crystal  symmetry  system  functional  remark  E_f [eV]
trigonal HfSnS₄  P-3m1  neutral sulfur-on-hafnium antisite defect, 24-site supercell, all Δμ = 0 relative to the elemental phases  PET-OMat-S (machine-learned potential)  doubtful: it includes the strain energy of another functional's geometry  6.42